First-principles data

formula  system  functional  remark  result
loss of one H atom from adsorbed CH$_3$CH(CH$_3$)OH to the Rh(111) surface, leaving CH$_3$C(CH$_3$)OH* and H*, at a PF$_3$ precoverage of 3.0 per nm²  A = 1.01 nm²  RPBE//rev-vdW-DF2  -  intrinsic activation energy of the surface step, from the adsorbed reactant 1.20 eV; change in transition-state energy from the clean surface, with both energies relative to the gas 0.13 eV
the reaction Mo((CH3)3CN)2(N(CH3)2)2* → Mo((CH3)3CN)2(CH3NCH2)(N(CH3)2)* + H* on Mo(321) precovered with 5.4 CO per nm²  1.67 nm² cell  r²SCAN+rVV10//rev-vdW-DF2  the same calculation in rev-vdW-DF2 missed its lab check on clean surfaces' barriers; the barrier may be far too high, as the path may not begin at the reactant's lowest pose  intrinsic activation energy of the surface step, from the adsorbed reactant 1.11 eV; transition-state energy referenced to the vapor-phase reactant -2.65 eV
HCOOH* → COOH* + H* step on ruthenium(0001) carrying 1.3 preadsorbed 1,3-cyclohexadiene (chd) molecules per nm²  1.59 nm² cell, chd: 1,3-cyclohexadiene  RPBE//rev-vdW-DF2  the search may have missed a lower arrangement of the layer  intrinsic activation energy of the surface step, from the adsorbed reactant 0.43 eV; E$_a$ of the reverse step, with the products adsorbed apart as the reference 1.00 eV
reaction Ir(hfac)(CO)2* → Ir(CO)2* + hfac* on Ir(211) precovered with 2.2 Si per nm²  1.82 nm² cell, hfac: hexafluoroacetylacetonate  rev-vdW-DF2  this method missed its lab check on clean surfaces' barriers; the barrier may be too high, as the path starts above the reactants' lowest state; the saddle has no imaginary mode on a rigid slab  intrinsic activation energy of the surface step, from the adsorbed reactant 0.71 eV; transition-state energy referenced to the vapor-phase reactant -2.71 eV